Simulation summary

MACE-MPA-0 (machine-learned potential) predicts that the (010) surface of Zr6CN5 in Cmmm (13.7 Å film) has a specific surface energy of 1.45 J m-2. DFT (PBEsol) gives a (0 0 1)-oriented ZnTi<sub>4</sub>As<sub>4</sub>Se surface in I4/mmm, No. 139 (7.6 Å slab) an electron work function of 4.15 eV.